Calculated properties

Task: estimate the HSE result for Ba16InAl31O64 [P1].
Answer: theoretical band gap with SOC 5.56 eV

Task: estimate the HSE result for Ga₈As₇P [F4̄3m].
Answer: theoretical band gap with SOC 1.32 eV, calculated density 5.11 g cm⁻³ and signed distance to the hull of all other phases (positive above) 4 meV atom⁻¹

Task: estimate the r²SCANh result for InAl₃₁C₁₆Se₈S₈ [P1].
Answer: theoretical band gap with SOC 2.37 eV, calculated density 3.32 g cm⁻³ and signed distance to the hull of all other phases (positive above) 25 meV atom⁻¹

Q: What does r²SCANh give for Cd₁₂Zn₃SnS₁₆ (cadmium zinc tin sulfide) [I4̄3m]?
A: The theoretical band gap with SOC is 1.58 eV, the calculated density is 4.61 g cm⁻³ and the signed distance to the hull of all other phases (positive above) is 43 meV atom⁻¹.

Task: estimate the HSEsol result for Mg8Hg3SnSe12 [P1].
Answer: theoretical band gap with SOC 1.20 eV, calculated density 4.77 g cm⁻³ and signed distance to the hull of all other phases (positive above) 69 meV atom⁻¹

Q: What does r²SCANh give for PbCu₁₆Si₇Se₁₆S₈ [Pm]?
A: The theoretical band gap with SOC is 0.59 eV, the calculated density is 5.10 g cm⁻³ and the signed distance to the hull of all other phases (positive above) is 55 meV atom⁻¹.

Task: estimate the HSEsol result for MgHg₁₅Be₁₆Te₃₂ (magnesium mercury beryllium telluride) [I4̄].
Answer: theoretical band gap with SOC 1.65 eV, calculated density 6.95 g cm⁻³ and signed distance to the hull of all other phases (positive above) 17 meV atom⁻¹

Q: What does HSE give for In24NbV7O56 [Fmm2]?
A: The theoretical band gap with SOC is 2.85 eV.

Q: What does r²SCANh give for Ga₇Nb₈BO₃₂ [Cm]?
A: The theoretical band gap with SOC is 4.52 eV, the calculated density is 5.02 g cm⁻³ and the signed distance to the hull of all other phases (positive above) is 51 meV atom⁻¹.

Task: estimate the HSE result for Na₁₅TlPt₈H₁₆F₆₄ [C2].
Answer: theoretical band gap with SOC 3.69 eV

Q: What does HSE give for K₁₆Na₁₆(TeSeO₂)(TeO₃)₁₅ [P1]?
A: The theoretical band gap with SOC is 4.28 eV.

Q: What does HSEsol give for Cs₁₂Hg₁₂InSb₁₁Se₃₆ [Cm]?
A: The theoretical band gap with SOC is 1.63 eV, the calculated density is 6.04 g cm⁻³ and the signed distance to the hull of all other phases (positive above) is 40 meV atom⁻¹.

Q: What does HSE give for Ba16Al31SbO64 [P1]?
A: The theoretical band gap with SOC is 4.19 eV.

Task: estimate the HSEsol result for CaHg3Cd8S12 [P1].
Answer: theoretical band gap with SOC 1.71 eV, calculated density 5.30 g cm⁻³ and signed distance to the hull of all other phases (positive above) 35 meV atom⁻¹

Task: estimate the r²SCANh result for Bi₈Ga₁₆TeS₃₁ [P1].
Answer: theoretical band gap with SOC 2.35 eV, calculated density 4.60 g cm⁻³ and signed distance to the hull of all other phases (positive above) 6 meV atom⁻¹

Task: estimate the HSEsol result for Mg₄HgCd₁₁Te₁₆ (magnesium mercury cadmium telluride) [I4̄2m].
Answer: theoretical band gap with SOC 1.49 eV, calculated density 5.48 g cm⁻³ and signed distance to the hull of all other phases (positive above) 3 meV atom⁻¹

Q: What does HSE give for LaGd₁₅Bi₁₆O₄₈ (lanthanum gadolinium bismuth oxide) [R3]?
A: The theoretical band gap with SOC is 3.68 eV.

Q: What does r²SCANh give for Be16Si16As31P [C2]?
A: The theoretical band gap with SOC is 1.67 eV, the calculated density is 4.08 g cm⁻³ and the signed distance to the hull of all other phases (positive above) is 1 meV atom⁻¹.

Q: What does r²SCANh give for Zn₁₆HfTi₇O₃₂ (zinc hafnium titanium oxide) [C2]?
A: The theoretical band gap with SOC is 3.84 eV, the calculated density is 5.68 g cm⁻³ and the signed distance to the hull of all other phases (positive above) is 20 meV atom⁻¹.

Q: What does r²SCANh give for Pb16Tm7ScSb8O48 [C2] (remark: 4f levels left out)?
A: The theoretical band gap with SOC is 3.73 eV.

Task: estimate the HSE result for Li8YMg48Sc7O64 [I4/mmm].
Answer: theoretical band gap with SOC 6.13 eV

Task: estimate the r²SCANh result for Ca24Ti3SnO32 [Pm-3m].
Answer: theoretical band gap with SOC 5.01 eV, calculated density 3.44 g cm⁻³ and signed distance to the hull of all other phases (positive above) 13 meV atom⁻¹

Task: estimate the HSE result for (NSeS)(NS2)7(AsF6)8 [Cm].
Answer: theoretical band gap with SOC 2.87 eV

Q: What does HSE give for Ga₇AlP₈ (gallium aluminum phosphide) [F4̄3m]?
A: The theoretical band gap with SOC is 2.24 eV, the calculated density is 3.88 g cm⁻³ and the signed distance to the hull of all other phases (positive above) is 3 meV atom⁻¹.

Task: estimate the r²SCANh result for Sc₁₈WMo₂O₃₆ (scandium tungsten molybdenum oxide) [P3̄].
Answer: theoretical band gap with SOC 3.66 eV, calculated density 4.56 g cm⁻³ and signed distance to the hull of all other phases (positive above) 8 meV atom⁻¹

Task: estimate the r²SCANh result for Mg₁₆Sn₈Ge₈AsP₃₁ [P1].
Answer: theoretical band gap with SOC 2.33 eV, calculated density 3.27 g cm⁻³ and signed distance to the hull of all other phases (positive above) 7 meV atom⁻¹

Task: estimate the r²SCANh result for BiIn₇Si₈O₂₈ [C2].
Answer: theoretical band gap with SOC 4.05 eV, calculated density 5.27 g cm⁻³ and signed distance to the hull of all other phases (positive above) 9 meV atom⁻¹

Q: What does r²SCANh give for Mg₁₄CdZnO₁₆ (magnesium cadmium zinc oxide) [P4/mmm]?
A: The theoretical band gap with SOC is 4.54 eV, the calculated density is 4.21 g cm⁻³ and the signed distance to the hull of all other phases (positive above) is 37 meV atom⁻¹.

Q: What does r²SCANh give for HgZn7(O2)8 [R-3]?
A: The theoretical band gap with SOC is 3.22 eV, the calculated density is 6.32 g cm⁻³ and the signed distance to the hull of all other phases (positive above) is 266 meV atom⁻¹.

Q: What does r²SCANh give for LuBi₇Cd₁₆Sb₈O₄₈ [R3]?
A: The theoretical band gap with SOC is 3.13 eV, the calculated density is 7.93 g cm⁻³ and the signed distance to the hull of all other phases (positive above) is 31 meV atom⁻¹.

Task: estimate the HSEsol result for Mg₁₅HgCd₈Te₈Se₁₆ [P1].
Answer: theoretical band gap with SOC 2.34 eV, calculated density 4.53 g cm⁻³ and signed distance to the hull of all other phases (positive above) 62 meV atom⁻¹

Q: What does r²SCANh give for Ba₇CaPt₈Te₈O₄₈ [P312]?
A: The theoretical band gap with SOC is 3.48 eV, the calculated density is 6.65 g cm⁻³ and the signed distance to the hull of all other phases (positive above) is 10 meV atom⁻¹.